Computed values

At the HSE level, AcGaF6 (R-3m) shows a computed Eg of 8.6 eV. At the HSE level, Na3Au2I (P4/mmm) shows a computed Eg of 0.0 eV. According to DD-r2SCANH, wolframite InNbO4 has a computed Eg of 5.6 eV. According to GGA-PBEsol, orthorhombic RbKAuSb (Ama2) has a computed Eg of 1.0 eV. According to B3PW91, tetragonal Ti2Ir2BiSb (P-4m2) has a computed Eg of 2.0 eV. At the GGA-PBEsol level, tetragonal Rb2SeCl4IBr (I4mm) shows a computed Eg of 1.7 eV. At the GGA-PBEsol level, orthorhombic Sc2TiO5 (Cmc21) shows a computed Eg of 3.3 eV. According to optB86b-vdW, orthorhombic Ga5As4P (Imm2) has a computed Eg of 0.6 eV. Experiment gives GaP0.2As0.8 (alloy, F-43m) a band gap of 1.67 eV (polycrystal, 1e+17 carriers per cm³, 300 K, direct, electroreflectance).